DFT results

Hf2CS MAX phase in P63/mmc, (0001) face / r²SCAN (remark: on (0001), O next to Hf, H to S) / r2SCAN dissociative adsorption energy of H2O (adjacent fragments): -2.10 eV